DFT results

PBEsol+SOC run on KFeO6Br (P312, trigonal), at 5 GPa finished: maximum spin magnetic moment on a single atom = 1.652 μ_B, maximum absolute site-resolved orbital moment m_orb = 0.001 μ_B
GGA-PBEsol run on MnAu3 (I4/mmm, tetragonal) (remark: not the ground state) finished: speed of sound (shear waves, polycrystal) = 1.459 km/s, Θ_D (elastic) = 193.5 K